Simulation summary

the reaction NH3* + Cl* → NH2* + HCl* on Al/Ru-terminated RuAl(110) by rev-vdW-DF2 → length of the breaking N-H bond in the transition state 2.69 Å, forming H-Cl bond distance at the TS 1.31 Å, ν‡ (magnitude of the imaginary frequency, fixed slab) 69 cm⁻¹, Bader charge on the adsorbate in the transition state (net) -0.64 e, ZPE(TS) − ZPE(reactant state) -0.15 eV
the reaction CH2C(CH2)NH2* → CH2C(CH2)NH* + H* on Ni/Si-terminated NiSi(010) (axes b < a < c) by rev-vdW-DF2 → length of the breaking N-H bond in the transition state 1.41 Å, ν‡ (magnitude of the imaginary frequency, fixed slab) 1386 cm⁻¹, Bader charge on the adsorbate in the transition state (net) -1.15 e, ZPE(TS) − ZPE(reactant state) -0.21 eV
the reaction N2H4* → NH2NH* + H* on Ir(111) precovered with 7.8 CO per nm², 1.03 nm² cell by rev-vdW-DF2 (remark: the layer rearranges into a higher form than its reference, and a lower one may exist) → length of the breaking N-H bond in the transition state 1.52 Å, ν‡ (magnitude of the imaginary frequency, fixed slab) 914 cm⁻¹, Bader charge on the adsorbate in the transition state (net) 0.07 e, ZPE(TS) − ZPE(reactant state) -0.21 eV
N2H4* dissociation to NH2NH* and H* on the PhEt-covered Mo(321) surface (1.2 PhEt/nm²), 1.67 nm² cell, PhEt: ethylbenzene by rev-vdW-DF2 → length of the breaking N-H bond in the transition state 1.41 Å, ν‡ (magnitude of the imaginary frequency, fixed slab) 1256 cm⁻¹, Bader charge on the adsorbate in the transition state (net) -0.35 e, ZPE(TS) − ZPE(reactant state) -0.21 eV